Computed values

RhSi [Pnma], Rh on Si's site paired with one Si vacancy
functional: r²SCAN
remark: not checked against measurements; a lower path may exist
migration volume (along b): 4.3 Å³
Vineyard attempt frequency (along b): 1.4 THz
magnitude of the saddle's imaginary frequency (along b): 2.4 THz

Rh(CH3C(O)CHC(CH2)O)(C2H4)2 adsorbed on Rh(211)
functional: rev-vdW-DF2
C-H bond length within the adsorbate: 1.16 Å
Rh-O bond length within the adsorbate: 2.18 Å
C-O bond length within the adsorbate: 1.31 Å